DFT results

HSE06 hybrid DFT predicts that the (001) surface of monoclinic YAu4 intermetallic [C2/m] (film thickness 9.4 Å) has a work function of 4.7 eV.